DFT results

We ran r2SCAN on Zn at the Σ5 (210)[001] symmetric tilt grain boundary in bcc Mo (one solute atom per 0.89 nm²) (remark: only its sign was checked against measurements) and found that its free-surface minus interface segregation energy per solute atom (Rice-Wang, negative = embrittling), with the most stable site on either fracture surface is -1.23 eV and its work of separation with solute minus that without, per area (solute at the most stable site of either fracture surface) is -0.22 J m⁻².